With PET-OMat-S (machine-learned potential), we obtain for the (110) face of RuCoCu$_{2}$ (P4/mmm) (8.8 Å thick) a surface energy per unit area of 2.0 J m-2. Calculations on the (110) face of Pd$_{5}$Ni (P4/mmm) (7.7 Å thick) with PET-OMat-S (machine-learned potential) yield a surface energy per unit area of 1.6 J m-2. Calculations on the (010) face of VMo$_{3}$ (Immm) (8.7 Å thick) with r²SCAN yield a surface energy per unit area of 3.0 J m-2. Calculations on the (001) face of CaNi$_{4}$Si$_{6}$ (I$\bar{4}$2m) (12.6 Å thick) with r²SCAN yield a surface energy per unit area of 1.2 J m-2. With HSE06, we obtain for the (100) surface of ScZr2Au6 (C2/m) (8.6 Å film) (remark: doubtful: it includes the strain energy of another functional's geometry) a surface energy per unit area of 1.8 J m-2. Calculations on the (001) face of magnesium silicide (Mg$_{2}$Si) (Pnma) (8.0 Å thick) with HISS (remark: doubtful: it includes the strain energy of another functional's geometry) yield a surface energy per unit area of 0.8 J m-2. With HSE06, we obtain for the (11$\bar{2}$0) face of AgAsO$_{3}$ (R$\bar{3}$) (9.8 Å thick) (remark: doubtful: it includes the strain energy of another functional's geometry) a surface energy per unit area of 0.3 J m-2. With HSE06, we obtain for the (110) face of MgTiTa (P4/nmm) (6.9 Å thick) (remark: doubtful: it includes the strain energy of another functional's geometry) a surface energy per unit area of 1.8 J m-2. Calculations on the (110) surface of BaSn2Te3 (Pmc21) (8.2 Å film) with HSE06 yield a surface energy per unit area of 0.3 J m-2. Calculations on the (010) face of Hf$_{2}$Te$_{3}$ (P2$_{1}$/m) (9.7 Å thick) with PBEsol yield a surface energy per unit area of 0.8 J m-2. Calculations on the (11-20) surface of Sc4Pt2AuAg (R-3m) (11.7 Å film) with HISS (remark: doubtful: it includes the strain energy of another functional's geometry) yield a surface energy per unit area of 1.3 J m-2. With HISS+SOC, we obtain for the (11$\bar{2}$0) face of BaPdP (P6$_{3}$/mmc) (8.3 Å thick) (remark: doubtful: it includes the strain energy of another functional's geometry) a surface energy per unit area of 0.9 J m-2. Calculations on the (010) face of ScTiN (Pnma) (9.4 Å thick) with MS-PBEl (remark: doubtful: it includes the strain energy of another functional's geometry) yield a surface energy per unit area of 2.0 J m-2. Calculations on the (010) surface of FrPbSb (C2/m) (9.2 Å film) with HSE06 (remark: doubtful: it includes the strain energy of another functional's geometry) yield a surface energy per unit area of 0.3 J m-2. Calculations on the (100) surface of Hf2TiGa2 (P4/mbm) (6.9 Å film) with PET-OMat-S (machine-learned potential) yield a surface energy per unit area of 2.1 J m-2. Calculations on the (100) face of Hf$_{2}$N$_{2}$Se (Immm) (12.4 Å thick) with HISS (remark: doubtful: it includes the strain energy of another functional's geometry) yield a surface energy per unit area of 1.9 J m-2.